First-principles data

At the r²SCAN level, In4Ni2CaSr in Amm2 shows an energy below which phonons contribute half of the electrical resistivity at 77 K of 11 meV.
According to PBEsol+SOC, Sn2RhCa in Cmcm has an energy below which phonons contribute half of the electrical resistivity at 77 K of 12 meV.
According to PBEsol+SOC, NiWP in P-62m has an energy below which phonons contribute half of the electrical resistivity at 77 K of 15 meV.
According to PBEsol+SOC, Pt4MgLa in F-43m has an energy below which phonons contribute half of the electrical resistivity at 77 K of 7.0 meV.